Crystal & System & Functional & Remark & Result \\
\hline
CCCHO adsorbed on Rh(211) & - & RPBE//rev-vdW-DF2 & the same calculation in rev-vdW-DF2 missed its lab check & formation energy referenced to gas-phase CH$_{4}$, H$_{2}$O and H$_{2}$ 5.06 eV \\
Mo(CO)3 adsorbed on Mo(110) & - & optB88-vdW//rev-vdW-DF2 & the same calculation in rev-vdW-DF2 missed its lab check & energy of formation from Mo(s), CH$_{4}$(g), H$_{2}$O(g) and H$_{2}$(g) 2.27 eV \\
interstitial O in amorphous In-Ga oxide (In:Ga = 1:1) & at a site where it rests at charge 0 as a peroxide ion, with O bonded to Ga at 1.92 Å, In at 2.27 Å, and O bonded to Ga at 1.91 Å, Ga at 2.05 Å, Fermi level at the conduction band minimum, against ½O2 & DFT-HSE06 & a learned potential made the glass; not checked against measurements, and a related check on crystals missed; a single hole may be bound too weakly; one site in one model & formation energy in charge state -1 0.69 eV \\
Co(0001) with adsorbed Co(C$_{2}$H$_{4}$)Cl & - & rev-vdW-DF2 & this method missed its lab check & energy of formation from Co(s), CH$_{4}$(g), HCl(g) and H$_{2}$(g) 0.58 eV \\